First-principles data

We ran r²SCAN+rVV10 on a phosphorus atom occupying a sulfur lattice site in LiYS₂ (space group R3̄m, no. 166) and found that its room-temperature emission bandwidth is 0.44 eV and its Huang-Rhys factor of the defect is 18.6.
When a phosphorus atom occupying a sulfur lattice site in LaScS₃ (space group Pnma, no. 62) is calculated with r²SCAN+rVV10, the room-temperature emission bandwidth is 0.57 eV and the Huang-Rhys factor of the defect is 59.1.